DFT results

r²SCAN+rVV10 gives a surface O atom (bonded to H and Si, and to Al of the adsorbate; donating an H bond to O; 0.1 Å below the adsorbate-free surface's top heavy atom) beside intact adsorbed AlEt2Cl on (101) face of alpha-cristobalite SiO2 carrying 4.9 hydroxyls per square nanometre as single silanols (θ = 0.61 nm⁻²) an O-H bond distance of 0.99 Å, an O-Si bond distance of 1.68 Å, an oxygen–aluminum bond distance to the adsorbate of 1.94 Å and a H···O distance as donor D in D–H···O of 1.96 Å.
r²SCAN+rVV10 predicts that an O atom (bonded to H and C, and to Hf of the surface) of intact adsorbed MeOH on hydroxylated (-111) surface of monoclinic HfO2 (2.3 terminal OH/nm², 2.3 bridging OH/nm², 2.3 H2O/nm²) (θ = 0.76 nm⁻²) has an O-H bond distance of 0.98 Å, an O-C bond distance of 1.43 Å, an interatomic distance of the O-Hf bond (adsorbate to substrate) of 2.31 Å and a Δz above the uppermost heavy atom of the adsorbate-free surface of 0.3 Å.
r²SCAN+rVV10 gives a surface O atom (bonded to H and Zr; accepting an H bond from S; 0.4 Å above the adsorbate-free surface's top heavy atom) beside intact adsorbed BuSH on hydroxyl-covered monoclinic ZrO2(-111) with a bridging OH density of 4.5 × 10¹⁴ cm⁻² (θ = 0.75 nm⁻²) (remark: at best metastable, as a reacted form is lower; a bond of the surface opens) an O-H bond distance of 0.96 Å, an O-Zr bond distance of 2.08 Å and a H···acceptor distance of the hydrogen bond accepted from S of 1.67 Å.
r²SCAN+rVV10 predicts that a surface O atom (bonded to H and 2 Zn; accepting an H bond from O; 0.1 Å above the adsorbate-free surface's top heavy atom; one of 2 alike) beside intact adsorbed Hf(NMe2)4 on (0001) face of wurtzite-structure ZnO after hydroxylation, carrying 5.6 OH bridges per nm² (θ = 0.92 nm⁻²) (remark: the slab has an unscreened polarization field; a bond of the surface opens) has an O-H bond distance of 0.96 Å, a shortest O–Zn bond of 2.03 Å, a longest O–Zn bond of 2.06 Å and a H···acceptor distance of the hydrogen bond accepted from O of 2.28 Å.
r²SCAN+rVV10 predicts that a surface O atom (bonded to H and Al; accepting an H bond from N, donating an H bond to O; level with the adsorbate-free surface's top heavy atom) beside reacted HNMe2 (turned into C2H8N (with H from the slab, with no bond to the surface)) on AlN(0001) with H2O adsorbed on a quarter of the first-layer Al atoms and OH on all the others (θ = 1.00 nm⁻²) (remark: the slab has an unscreened polarization field; the surface is metastable, as it has a lower form; other products may be lower) has an O-H bond distance of 0.98 Å, an O-Al bond distance of 1.75 Å, a H···O distance as donor D in D–H···O of 1.81 Å and a H···acceptor distance of the hydrogen bond accepted from N of 1.49 Å.